With GFN1-xTB (tight binding), we obtain for HfTi3O8 in Immm (+3.6% biaxial strain in the (001) plane) a hole mass (harmonic mean over directions) of 0.836 m_e, an energy relative to the unstrained cell of 25.69 meV/atom and a mean in-plane stress, positive in tension of 10.68 GPa.

With DFT-LDA, we obtain for half-Heusler ZrCoSb in F-43m a hole mass (harmonic mean over directions) of 1.196 m_e.

With DFT (PBE), we obtain for ordered Cd0.5Zn0.5S in Cm a hole mass (harmonic mean over directions) of 0.402 m_e.

Calculations on YAl7N8 in P3m1 with DFT (PBEsol) yield a hole mass (harmonic mean over directions) of 1.041 m_e.

Calculations on YSc2Al3N6 in C2/m with DFT (PBEsol) yield a hole mass (harmonic mean over directions) of 0.469 m_e, a shear modulus (Hill average) of 142.7 GPa, a Young's modulus (Hill average) of 349.0 GPa, a Poisson's ratio (Hill average) of 0.223 and a longitudinal speed of sound in a polycrystal of 9.374 km/s.

With optB88-vdW, we obtain for Cs2PtH3F3 in Fmm2 a hole mass (harmonic mean over directions) of 3.677 m_e.

With r2SCAN meta-GGA, we obtain for NaAgS in I4/mmm a hole mass (harmonic mean over directions) of 1.104 m_e.

With WC, we obtain for LaScAl2O6 in R32 a hole mass (harmonic mean over directions) of 0.982 m_e.

Calculations on LiBiO2 in R-3m with BLYP yield a hole mass (harmonic mean over directions) of 1.263 m_e.

Calculations on TiO2 (titanium dioxide) in P3221 with GLLB-SC (remark: doubtful) yield a hole mass (harmonic mean over directions) of 1.875 m_e. Measurements on TiO2 (anatase, I41/amd) find a hole mass of 0.8 m_e (298 K).

Calculations on ordered ZnSi0.25Ge0.75N2 in P1 (uniaxial [010] strain of -2.4%) with r2SCAN meta-GGA yield a hole mass (harmonic mean over directions) of 1.300 m_e, an energy relative to the unstrained cell of 4.158 meV/atom and a uniaxial stress, positive in tension of -4.704 GPa.

Calculations on Sc2AlN3 in C2/m with DFT (PBE) yield a hole mass (harmonic mean over directions) of 0.405 m_e.